DFT results

With r2SCAN meta-GGA, we obtain for Ga4P3Sb in Amm2, orthorhombic a density of 4.601 g/cm³, a mean nearest-neighbour distance of 2.396 Å, an a of 3.975 Å, a lattice parameter b of 7.962 Å, a unit-cell parameter c of 11.26 Å and a Ga-site bond length averaged over the 4 nearest neighbours of 2.438 Å.
With rVV10, we obtain for TiAs2O6Br2 in P-3, trigonal a density of 3.993 g/cm³, a mean nearest-neighbour distance of 1.849 Å, an a of 5.532 Å, a unit-cell parameter c of 7.116 Å and a mean first-shell distance ⟨R⟩ for the Br site of 2.336 Å.
With r2SCAN meta-GGA, we obtain for Ti2MoZn in Fm-3m, cubic a density of 6.895 g/cm³, a mean nearest-neighbour distance of 2.719 Å, an a of 6.280 Å and a Mo-site bond length averaged over the 12 nearest neighbours of 2.859 Å.
With r2SCAN meta-GGA, we obtain for AgCNS in R3m, rhombohedral a density of 3.034 g/cm³, a mean nearest-neighbour distance of 1.544 Å, an a of 4.250 Å, a unit-cell parameter c of 17.42 Å and a mean first-shell distance ⟨R⟩ for the Ag site of 2.196 Å. In experiments on AgCNS (C2/c), the density is 4 g/cm³.
With HSE06 hybrid DFT, we obtain for Li2InCl3 in Immm a density of 2.866 g/cm³, a mean nearest-neighbour distance of 2.569 Å, an a of 4.130 Å, a lattice parameter b of 5.223 Å, a unit-cell parameter c of 12.62 Å and an In-site bond length averaged over the 8 nearest neighbours of 3.337 Å.
With r2SCAN meta-GGA, we obtain for CsCl-type potassium hydride in Pm-3m, cubic ((001) in-plane biaxial strain of +2.4%) a density of 1.660 g/cm³ and a (001) out-of-plane strain of 0.376 %. As measured, unstrained KH (B1, Fm-3m) has a density of 1.47 g/cm³.
Calculations on ZrGa2 in Cmcm, orthorhombic with DFT (PBEsol) yield a density of 7.143 g/cm³, a mean nearest-neighbour distance of 2.731 Å, an a of 4.005 Å, a lattice parameter b of 14.16 Å, a unit-cell parameter c of 3.782 Å and a Zr-site bond length averaged over the 12 nearest neighbours of 2.950 Å.
With r2SCAN meta-GGA, we obtain for ReSSe in F-43m, cubic a density of 8.663 g/cm³, a mean nearest-neighbour distance of 2.425 Å, an a of 9.696 Å and a mean interatomic distance between selenium and its 3 nearest neighbouring atoms of 2.634 Å.
Calculations on SrNi2Ge2 in Fmmm, orthorhombic with r2SCAN meta-GGA yield a density of 6.519 g/cm³, a mean nearest-neighbour distance of 2.539 Å and a mean interatomic distance between germanium and its 4 nearest neighbouring atoms of 2.352 Å.
Calculations on SrCa2PbSe4 in P2/m, monoclinic with r2SCAN meta-GGA yield a density of 5.079 g/cm³, a mean nearest-neighbour distance of 3.017 Å, an a of 7.440 Å, a lattice parameter b of 4.299 Å, a unit-cell parameter c of 7.486 Å and a β angle of the conventional unit cell of 109.4 degrees.
With HSE06 hybrid DFT, we obtain for BeHg3S4 in P-43m a density of 6.843 g/cm³, a mean nearest-neighbour distance of 2.299 Å, an a of 5.639 Å and a Be-site bond length averaged over the 4 nearest neighbours of 2.144 Å.
With r2SCAN meta-GGA, we obtain for Ga3AlN2P2 in P3m1, trigonal a density of 4.411 g/cm³, a mean nearest-neighbour distance of 2.063 Å, an a of 3.489 Å, a unit-cell parameter c of 11.65 Å and a P-site bond length averaged over the 4 nearest neighbours of 2.274 Å.